First-principles data

CsCoP [P4/nmm] by r2SCAN+rVV10 (remark: the magnetic order is undecided) -> largest atomic magnetic moment 0.42 Bohr magnetons, magnetisation μ_0M 0.05 T, magnitude of the spin polarization at the Fermi level 30 %, energy of the lowest non-ferromagnetic order relative to the ferromagnetic state 0.0 meV per magnetic atom
YReSi [Pnma, no. 62] by r2SCAN meta-GGA -> ΔH_f -0.55 eV/atom
Mn6Cr2O9 [R-3, no. 148] by r2SCAN+U -> mean atomic volume 10.8 Å3/atom
Cs2TlInF6 [Fm-3m, no. 225] by HSE06 hybrid DFT -> magnetization M 0.00 μB per atom
TlNbS3 [Pnma] by HSE06 hybrid DFT -> calculated minimum vertical gap between the valence and conduction bands 0.88 eV
WNi2B2 [Cmmm] by r2SCAN meta-GGA -> shear modulus G 131 GPa, Young's modulus 343 GPa
Rb2KCrO4 [P2_1, no. 4] by r2SCAN+U -> theoretical density 3.54 g cm⁻³, formation energy with respect to competing phases 4 meV/atom
LiEuTi2O6 [R3] by r2SCAN meta-GGA -> magnetization M 0.60 μB per atom